According to DFT-PBEsol, aluminum substituting for nickel (Al_Ni) (next to 8 Ni and 4 Si) in tetragonal ordered Ni3Ge0.5Si0.5 (P4/mmm) (8.33% Al substitution) has a density of states within about 0.4 eV of the Fermi level of 0.577 states/eV per atom.
At the DFT-r2SCAN level, orthorhombic MoReS2Te2 (Imm2) shows a density of states within about 0.4 eV of the Fermi level of 0.384 states/eV per atom.
According to DFT (LDA), monoclinic Ni3PdGeSi3 (Pm) has a density of states within about 0.4 eV of the Fermi level of 0.292 states/eV per atom.
According to DFT (LDA), sulfur substituting for nitrogen (S_N) in cubic Cu4SnN4 (P-43m) (substituted fraction x = 1/16) has a density of states within about 0.4 eV of the Fermi level of 0.686 states/eV per atom.
According to DFT-PBE, a neutral S-on-Cu antisite in CuGaS2 (P4/mmm) (32-atom cell) has a density of states within about 0.4 eV of the Fermi level of 0.322 states/eV per atom.
According to DFT-PBE, a neutral molybdenum vacancy (V_Mo) in orthorhombic IrMoO5 (Amm2) (+1.2% biaxial epitaxial strain on (001) (ordered-phase indexing), 28-atom simulation cell) has a density of states within about 0.4 eV of the Fermi level of 0.477 states/eV per atom.
At the DFT-PBEsol level, In4P3N (P-43m) (remark: doubtful) shows a density of states within about 0.4 eV of the Fermi level of 0.060 states/eV per atom.
At the DFT-r2SCAN level, tetragonal KPb (P4/mmm) shows a density of states within about 0.4 eV of the Fermi level of 0.662 states/eV per atom.
According to DFT-PBE, zinc substituting for copper (Zn_Cu) in cubic CuAu7 (Fm-3m) (substituted fraction x = 1/4) has a density of states within about 0.4 eV of the Fermi level of 0.303 states/eV per atom.
According to DFT-PBEsol, phosphorus substituting for oxygen (P_O) (next to 2 Ti) in hexagonal Y3TiO6 (P-62m) (5.56% P substitution) has a density of states within about 0.4 eV of the Fermi level of 0.394 states/eV per atom, a spin polarisation near the Fermi level of 35.95 %, a net spin moment of the cell of 1.626 μB and a largest spin moment on one atom of 0.357 μB.
At the DFT-PBEsol level, germanium substituting for arsenic (Ge_As) in ThCr2Si2-type BaRu2As2 (substituted fraction x = 1/10) shows a density of states within about 0.4 eV of the Fermi level of 0.416 states/eV per atom.
According to DFT-PBEsol, Sb substituting for Bi in CuBi (P63/mmc) (1 in 16) (remark: doubtful: the average over energy may be far from the value at the Fermi level itself, and can even change the other way) has a density of states within about 0.4 eV of the Fermi level of 0.412 states/eV per atom.
At the RPBE level, a neutral lattice vacancy (V_Cu) in fcc copper (27-atom supercell) shows a density of states within about 0.4 eV of the Fermi level of 0.258 states/eV per atom.
At the DFT-PBEsol level, Fe2Ni2B3 (C2/c) (remark: doubtful: the average over energy may be far from the value at the Fermi level itself, and can even change the other way) shows a density of states within about 0.4 eV of the Fermi level of 0.734 states/eV per atom.
At the DFT (LDA) level, monoclinic Ni2Cu3Au3 (P2/m) (remark: doubtful: the average over energy may be far from the value at the Fermi level itself, and can even change the other way) shows a density of states within about 0.4 eV of the Fermi level of 0.600 states/eV per atom.
At the DFT-PBE level, rhombohedral ZrTi2Cr2N5 (R3m) shows a density of states within about 0.4 eV of the Fermi level of 0.392 states/eV per atom, a spin polarisation near the Fermi level of 11.92 % and a largest spin moment on one atom of 2.352 μB.